the reaction CH3NCH2* → CH3NCH* + H* on Si-terminated NbSi2(10-12)
functional: rev-vdW-DF2
remark: this method missed its lab check
intrinsic activation energy of the surface step, from the adsorbed reactant: 0.61 eV
apparent activation barrier, referenced to the gas-phase reactant: -1.23 eV

surface reaction SiHCl(ads) → SiH(ads) + Cl(ads) on C49-TiSi2(021) with Si termination (lattice parameters a < c < b)
functional: optB88-vdW//rev-vdW-DF2
remark: the same calculation in rev-vdW-DF2 missed its lab check
intrinsic activation energy of the surface step, from the adsorbed reactant: 0.28 eV

cyclo[CH(SiI3)CHCHCHCH]* → cyclo[CH(SiI2)CHCHCHCH]* + I* on Si-terminated PtSi(011) (b < a < c)
functional: RPBE//rev-vdW-DF2
intrinsic activation energy of the surface step, from the adsorbed reactant: 0.80 eV
apparent activation barrier, referenced to the gas-phase reactant: -0.02 eV

reaction Rh(CH3C(O)CHC(CH2)O)(acac)2* → Rh(acac)2* + CH3C(O)CHC(CH2)O* on Rh(111), acac: acetylacetonate
functional: rev-vdW-DF2
remark: this method missed its lab check
intrinsic activation energy of the surface step, from the adsorbed reactant: 0.96 eV

the reaction C2H5* → C2H4* + H* on Si-terminated CoSi2(111)
functional: rev-vdW-DF2
remark: this method missed its lab check; the barrier may be too low, as DFT didn't follow the whole path
intrinsic activation energy of the surface step, from the adsorbed reactant: 1.27 eV

the reaction IrCp(CO)2* → IrCp(CO)* + CO* on Si-terminated IrSi(011) (axes b < a < c)
functional: RPBE//rev-vdW-DF2
remark: the top lies below the separated reactants or products
intrinsic activation energy of the surface step, from the adsorbed reactant: -0.13 eV
apparent activation barrier, referenced to the gas-phase reactant: -0.47 eV

surface decomposition of CNH2* to CNH* + H* on the Si termination of tetragonal-phase MoSi2(112)
functional: r2SCAN+rVV10//rev-vdW-DF2
remark: the same calculation in rev-vdW-DF2 missed its lab check
intrinsic activation energy of the surface step, from the adsorbed reactant: 1.33 eV

the reaction Ta(CH3)2(NH3)Cl2* → Ta(CH3)2Cl2* + NH3* on N-terminated ε-TaN(10-11)
functional: RPBE//rev-vdW-DF2
remark: a stray imaginary mode, so a lower structure may lie near
intrinsic activation energy of the surface step, from the adsorbed reactant: 0.82 eV

the reaction SiClF* → SiF* + Cl* on Si-terminated tetragonal WSi2(112)
functional: rev-vdW-DF2
remark: this method missed its lab check
intrinsic activation energy of the surface step, from the adsorbed reactant: 0.30 eV

reaction MoO2(acac)* → MoO(acac)* + O* on Mo(321), acac: acetylacetonate
functional: RPBE//rev-vdW-DF2
intrinsic activation energy of the surface step, from the adsorbed reactant: 0.11 eV

step with initial state cyclo[CCHCHCHCH]* and final state CHCHCHCHC* on Ir (211)
functional: rev-vdW-DF2
remark: this method missed its lab check
intrinsic activation energy of the surface step, from the adsorbed reactant: 1.07 eV

bond scission of adsorbed CH3CCH2 that gives CH2CCH2* and H* on cobalt (0001)
functional: RPBE//rev-vdW-DF2
intrinsic activation energy of the surface step, from the adsorbed reactant: 0.71 eV

CH3N(C)CH* → CH3NC* + CH* on W(110)
functional: optB88-vdW//rev-vdW-DF2
remark: the same calculation in rev-vdW-DF2 missed its lab check
intrinsic activation energy of the surface step, from the adsorbed reactant: 0.53 eV

bond scission of adsorbed HCO that gives CH* and O* on ruthenium (0001)
functional: r2SCAN+rVV10//rev-vdW-DF2
remark: the same calculation in rev-vdW-DF2 missed its lab check
intrinsic activation energy of the surface step, from the adsorbed reactant: 0.89 eV

reaction Ir(CH3C(O)CHC(CH2)O)(acac)* → Ir(acac)* + CH3C(O)CHC(CH2)O* on Al/Ir-terminated IrAl(110), acac: acetylacetonate
functional: RPBE//rev-vdW-DF2
remark: the barrier may be far too high, as the path may not begin at the reactant's lowest pose; DFT didn't follow the whole path
intrinsic activation energy of the surface step, from the adsorbed reactant: 1.67 eV

the reaction Mo(N(CH3)2)(NH2)* → Mo(N(CH3)2)(NH)* + H* on Mo/N-terminated β-Mo2N(001)
functional: optB88-vdW//rev-vdW-DF2
remark: the same calculation in rev-vdW-DF2 missed its lab check
intrinsic activation energy of the surface step, from the adsorbed reactant: 1.28 eV